Computed values

compound & symmetry & case & method & minimum optical phonon frequency ω_min at the Γ point (imaginary modes negative) [cm⁻¹] \\
\hline
Ge2S3 & R-3 & +2% uniaxial strain along [0001] & rVV10 & 70.95 \\